Within r2SCAN, crystalline Ti3TaN4 on amorphous Al2O3 with 7 O/nm² between them (remark: a learned potential made the glass) is found to have a vacuum work function of the separated metal slab of 6.016 eV.

crystalline Ti3ZrN4 on amorphous ZrO2 with 7 O/nm² between them was studied in r2SCAN (remark: a learned potential made the glass), where its vacuum work function of the separated metal slab equals 5.435 eV.

crystalline MoWC₂ on top of ZrO₂, with 7 O/nm² at the interface was studied in r2SCAN (remark: a learned potential made the glass), where its vacuum work function of the separated metal slab equals 5.750 eV.

Cu₃Fe on top of ZrO₂ was studied in r2SCAN (remark: a learned potential made the glass), where its vacuum work function of the separated metal slab equals 4.257 eV and its unrelaxed Wad equals 1.246 J/m².

crystalline MoNb on amorphous HfO2 with 4.5 O/nm² between them was studied in r2SCAN (remark: a learned potential made the glass), where its vacuum work function of the separated metal slab equals 5.032 eV and its unrelaxed Wad equals 2.797 J/m².

Within r2SCAN, Mo₃Y on top of ZrO₂ (remark: a learned potential made the glass) is found to have a vacuum work function of the separated metal slab of 3.193 eV and an unrelaxed Wad of 3.643 J/m².

crystalline Ni₃Nb on top of Al₂O₃, with 4.5 O/nm² at the interface was studied in r2SCAN (remark: a learned potential made the glass), where its vacuum work function of the separated metal slab equals 5.055 eV and its unrelaxed Wad equals 2.723 J/m².

crystalline Ru₃Be on top of HfSiO₄ was studied in r2SCAN (remark: a learned potential made the glass), where its vacuum work function of the separated metal slab equals 4.843 eV and its unrelaxed Wad equals 1.385 J/m².

CaMo on amorphous HfO2 was studied in r2SCAN (remark: a learned potential made the glass), where its vacuum work function of the separated metal slab equals 2.860 eV and its unrelaxed Wad equals 2.563 J/m².

largely disordered Ca₃Mo on top of Al₂O₃ was studied in r2SCAN (remark: a learned potential made the glass), where its vacuum work function of the separated metal slab equals 2.787 eV and its unrelaxed Wad equals 3.296 J/m².

Within r2SCAN, Rh on amorphous Al2O3 (remark: a learned potential made the glass) is found to have a vacuum work function of the separated metal slab of 4.775 eV and an unrelaxed Wad of 1.414 J/m².

largely disordered Pb on top of HfO₂, with 4.5 O/nm² at the interface was studied in r2SCAN (remark: a learned potential made the glass), where its vacuum work function of the separated metal slab equals 4.868 eV.

largely disordered RuZr on amorphous HfSiO4 with 7 O/nm² between them was studied in r2SCAN (remark: a learned potential made the glass), where its vacuum work function of the separated metal slab equals 3.884 eV.

crystalline Pt₃W on top of HfO₂, with 4.5 O/nm² at the interface was studied in r2SCAN (remark: a learned potential made the glass), where its vacuum work function of the separated metal slab equals 6.112 eV and its unrelaxed Wad equals 2.648 J/m².

Within r2SCAN, Cr on top of ZrO₂ (remark: a learned potential made the glass) is found to have a vacuum work function of the separated metal slab of 4.088 eV and an unrelaxed Wad of 3.356 J/m².

Pb₃Ni on top of Al₂O₃ was studied in r2SCAN (remark: a learned potential made the glass), where its vacuum work function of the separated metal slab equals 3.944 eV and its unrelaxed Wad equals 0.235 J/m².

largely disordered BaPt on amorphous ZrO2 with 7 O/nm² between them was studied in r2SCAN (remark: a learned potential made the glass), where its vacuum work function of the separated metal slab equals 2.645 eV.

crystalline AgNb on top of Al₂O₃, with 4.5 O/nm² at the interface was studied in r2SCAN (remark: a learned potential made the glass), where its vacuum work function of the separated metal slab equals 4.504 eV and its unrelaxed Wad equals 2.067 J/m².

Within r2SCAN, crystalline HfNbC2 on amorphous ZrO2 with 4.5 O/nm² between them (remark: a learned potential made the glass) is found to have a vacuum work function of the separated metal slab of 4.992 eV.

MoTi on top of ZrO₂ was studied in r2SCAN (remark: a learned potential made the glass), where its vacuum work function of the separated metal slab equals 3.792 eV and its unrelaxed Wad equals 3.738 J/m².

CoNi on top of HfO₂ was studied in r2SCAN (remark: a learned potential made the glass), where its vacuum work function of the separated metal slab equals 4.365 eV and its unrelaxed Wad equals 2.000 J/m².

Ag on top of Al₂O₃ was studied in r2SCAN (remark: a learned potential made the glass), where its vacuum work function of the separated metal slab equals 4.035 eV and its unrelaxed Wad equals 0.517 J/m².

largely disordered Al₃Ni on top of HfO₂, with 4.5 O/nm² at the interface was studied in r2SCAN (remark: a learned potential made the glass), where its vacuum work function of the separated metal slab equals 4.445 eV.

Within r2SCAN, BiSb on top of HfO₂ (remark: a learned potential made the glass) is found to have a vacuum work function of the separated metal slab of 4.172 eV and an unrelaxed Wad of 0.246 J/m².

Al₃Mo on top of ZrO₂ was studied in r2SCAN (remark: a learned potential made the glass), where its vacuum work function of the separated metal slab equals 4.158 eV and its unrelaxed Wad equals 2.056 J/m².

largely disordered Hf3Pd on amorphous Al2O3 with 7 O/nm² between them was studied in r2SCAN (remark: a learned potential made the glass), where its vacuum work function of the separated metal slab equals 4.063 eV.

Within r2SCAN, crystalline HfAlN₂ on top of ZrO₂, with 7 O/nm² at the interface (remark: a learned potential made the glass) is found to have a vacuum work function of the separated metal slab of 5.962 eV.

Ag3Os on amorphous HfO2 was studied in r2SCAN (remark: a learned potential made the glass), where its vacuum work function of the separated metal slab equals 4.150 eV and its unrelaxed Wad equals 0.558 J/m².

crystalline Ta₃ZrC₄ on top of ZrO₂, with 2 O/nm² at the interface was studied in r2SCAN (remark: a learned potential made the glass), where its vacuum work function of the separated metal slab equals 5.366 eV and its unrelaxed Wad equals 4.169 J/m².

Co3Bi on amorphous ZrO2 was studied in r2SCAN (remark: a learned potential made the glass), where its vacuum work function of the separated metal slab equals 4.045 eV and its unrelaxed Wad equals 0.281 J/m².

Zr₃Pt on top of HfO₂ was studied in r2SCAN (remark: a learned potential made the glass), where its vacuum work function of the separated metal slab equals 3.365 eV and its unrelaxed Wad equals 3.558 J/m².

NbTa on top of Al₂O₃ was studied in r2SCAN (remark: a learned potential made the glass), where its vacuum work function of the separated metal slab equals 3.794 eV and its unrelaxed Wad equals 3.005 J/m².